At the HSE06 level, boron-site titanium in c-BN (charge -1, spin 1, about Td symmetry, nucleus: Ti with 4 N at 1.89 Å, part of the defect and with the most spin) (remark: transition-metal guests' couplings missed their lab check; the orbital term is left out, and may be large) shows a ⁴⁷Ti anisotropic hyperfine coupling b (A∥ = a + 2b) of 0.00 MHz.
According to HSE06, F on O's site next to Ti on Mg's site in MgO (space group Fm-3m) (charge 0, spin 3/2, about Cs symmetry, nucleus: Ti with 5 O at 2.22 to 2.23 Å and 1 F at 2.28 Å, part of the defect and with the most spin) (remark: transition-metal guests' couplings missed their lab check; the orbital term is left out, and may be large) has a ⁴⁷Ti anisotropic hyperfine coupling b (A∥ = a + 2b) of -1.22 MHz.
According to DD-PBE0 on HSE06 geometries, Mo on Ti's site in tetragonal SrTiO3 (space group I4/mcm) (charge 0, spin 1, about C4h symmetry, nucleus: Ti with 6 O at 1.93 to 2.00 Å, 3.93 Å from the atom with the most spin, mean of 4 alike) (remark: hardly checked against measurements for such a metal; some of the distortion may be the host's own; the orbital term is left out, and may be large) has a ⁴⁷Ti anisotropic hyperfine coupling b (A∥ = a + 2b) of 0.32 MHz.
At the r2SCAN on HSE06 geometries level, titanium-site palladium in rutile (TiO2) (charge -2, spin 1, about D2h symmetry, nucleus: Ti with 6 O at 1.86 to 2.01 Å, 2.93 Å from the atom with the most spin, mean of 2 alike) (remark: hardly checked against measurements for such a metal; the orbital term is left out, and may be large; in a test radical the isotropic part was over 25% off the all-electron value) shows a ⁴⁷Ti anisotropic hyperfine coupling b (A∥ = a + 2b) of 0.15 MHz.